Simulation summary

crystal & space group & case & method & result \\
\hline
barium strontium copper arsenide (Ba$_2$SrCu$_3$As$_3$) & R32 & +0.5% uniaxial strain along [11-20] & DFT-r2SCAN & DOS within ~0.4 eV of E$_F$ 0.217 states/eV per atom; E$_{strain}$ 0.192 meV per atom; uniaxial tensile stress (negative in compression) 0.556 GPa \\
CoNiCu$_3$ intermetallic & Cm & +1.8% shear strain between [001] and [010] & DFT-PBEsol & DOS within ~0.4 eV of E$_F$ 0.704 states/eV per atom; spin polarization near E$_F$ -47.76 %; largest atomic spin magnetic moment 1.639 μ_B; E$_{strain}$ 1.287 meV per atom; stress in shear 2.084 GPa \\